Gd₂YNi₃Al₃ (Amm2) / r2SCAN meta-GGA / number of electrons in occupied 5d states per Gd atom: 2.3 / mean energy of the filled gadolinium 5d states measured from the Fermi level: -2.23 eV / number of electrons in occupied 4f states per Gd atom: 7.1 / mean energy of the filled gadolinium 4f states measured from the Fermi level: -4.82 eV / number of electrons in occupied 4d states per Y atom: 2.2 / mean energy of the filled yttrium 4d states measured from the Fermi level: -2.20 eV
CaPt₂ZnGa (I4̄m2) / r2SCAN meta-GGA / number of electrons in occupied 5d states per Pt atom: 9.2 / mean energy of the filled platinum 5d states measured from the Fermi level: -3.41 eV / number of electrons in occupied 3d states per Zn atom: 10 / mean energy of the filled zinc 3d states measured from the Fermi level: -7.38 eV / number of electrons in occupied 4s states per Ga atom: 1.4 / mean energy of the filled gallium 4s states measured from the Fermi level: -6.80 eV
C₄H₁₆Br₃CeO₄ (P1̄) / r²SCAN+rVV10 / number of electrons in occupied 5d states per Ce atom: 1.2 / occupied Ce 5d band center relative to the valence band maximum: -4.35 eV / number of electrons in occupied 4f states per Ce atom: 1.2 / occupied Ce 4f band center relative to the valence band maximum: -0.23 eV / number of electrons in occupied 1s states per H atom: 0.5 / occupied H 1s band center relative to the valence band maximum: -6.37 eV
ScCoSn (P6̄2m) / r2SCAN meta-GGA / number of electrons in occupied 5p states per Sn atom: 3.1 / mean energy of the filled tin 5p states measured from the Fermi level: -3.10 eV
La₄Ni₃Ag (Pmm2) / r2SCAN meta-GGA / number of electrons in occupied 5d states per La atom: 2.3 / mean energy of the filled lanthanum 5d states measured from the Fermi level: -1.86 eV / number of electrons in occupied 4f states per La atom: 0.2 / mean energy of the filled lanthanum 4f states measured from the Fermi level: -1.53 eV / number of electrons in occupied 3d states per Ni atom: 8.9 / mean energy of the filled nickel 3d states measured from the Fermi level: -1.77 eV
LaAu₂GaAl₄ (P4/nmm) / r2SCAN meta-GGA / number of electrons in occupied 4s states per Ga atom: 1.1 / mean energy of the filled gallium 4s states measured from the Fermi level: -6.74 eV / number of electrons in occupied 4p states per Ga atom: 2.5 / mean energy of the filled gallium 4p states measured from the Fermi level: -2.70 eV / number of electrons in occupied 3p states per Al atom: 2.2 / mean energy of the filled aluminum 3p states measured from the Fermi level: -3.71 eV
KZnIn6 (P4/mmm) / r2SCAN meta-GGA / number of electrons in occupied 5p states per In atom: 2.1 / mean energy of the filled indium 5p states measured from the Fermi level: -3.02 eV
LaY₂HfN₄ (P2/m) / r2SCAN meta-GGA / number of electrons in occupied 5d states per La atom: 1.6 / mean energy of the filled lanthanum 5d states measured from the Fermi level: -3.52 eV / number of electrons in occupied 4f states per La atom: 0.2 / mean energy of the filled lanthanum 4f states measured from the Fermi level: -2.81 eV / number of electrons in occupied 4d states per Y atom: 1.5 / mean energy of the filled yttrium 4d states measured from the Fermi level: -3.33 eV
C₉H₅NO₃ (Pbcn) / r²SCAN+rVV10 / number of electrons in occupied 2p states per N atom: 2.3 / occupied N 2p band center relative to the valence band maximum: -6.94 eV
Ta₇Mo (Cmmm) / r2SCAN meta-GGA / number of electrons in occupied 5d states per Ta atom: 4.0 / mean energy of the filled tantalum 5d states measured from the Fermi level: -1.79 eV / number of electrons in occupied 4d states per Mo atom: 5.4 / mean energy of the filled molybdenum 4d states measured from the Fermi level: -1.95 eV
Sn2PTe (R-3m) / r²SCAN+rVV10 / number of electrons in occupied 5s states per Sn atom: 1.7 / mean energy of the filled tin 5s states measured from the Fermi level: -6.45 eV / number of electrons in occupied 5p states per Sn atom: 2.0 / number of electrons in occupied 3p states per P atom: 3.7 / mean energy of the filled phosphorus 3p states measured from the Fermi level: -3.43 eV / number of electrons in occupied 5s states per Te atom: 1.8
Sr₃Au₂Bi₂ (C2/m) / r²SCAN+rVV10 / number of electrons in occupied 5d states per Au atom: 9.8 / mean energy of the filled gold 5d states measured from the Fermi level: -4.36 eV / number of electrons in occupied 6s states per Bi atom: 1.8 / mean energy of the filled bismuth 6s states measured from the Fermi level: -10.82 eV / number of electrons in occupied 6p states per Bi atom: 4.4 / mean energy of the filled bismuth 6p states measured from the Fermi level: -2.11 eV
Ba₃PbV₄O₁₄ (P1̄) / r2SCAN meta-GGA / number of electrons in occupied 5p states per Ba atom: 5.9 / occupied Ba 5p band center relative to the valence band maximum: -10.04 eV / number of electrons in occupied 6s states per Pb atom: 1.9 / occupied Pb 6s band center relative to the valence band maximum: -4.94 eV / number of electrons in occupied 6p states per Pb atom: 0.8 / occupied Pb 6p band center relative to the valence band maximum: -2.94 eV
BaMg₂Ga₄Al (R3̄m) / r2SCAN meta-GGA / number of electrons in occupied 3p states per Al atom: 2.1 / mean energy of the filled aluminum 3p states measured from the Fermi level: -4.88 eV
C₁₇H₁₂F₁₂N₁₂ (I4̄) / r²SCAN+rVV10 / number of electrons in occupied 2p states per C atom: 2.4 / occupied C 2p band center relative to the valence band maximum: -5.14 eV / number of electrons in occupied 1s states per H atom: 0.7 / occupied H 1s band center relative to the valence band maximum: -5.29 eV / number of electrons in occupied 2p states per N atom: 3.1 / occupied N 2p band center relative to the valence band maximum: -3.49 eV
SrPd2ZnGa (I-4m2) / r2SCAN meta-GGA / number of electrons in occupied 4d states per Pd atom: 9.5 / mean energy of the filled palladium 4d states measured from the Fermi level: -3.22 eV / number of electrons in occupied 3d states per Zn atom: 10 / mean energy of the filled zinc 3d states measured from the Fermi level: -7.42 eV / number of electrons in occupied 4s states per Ga atom: 1.5 / mean energy of the filled gallium 4s states measured from the Fermi level: -6.33 eV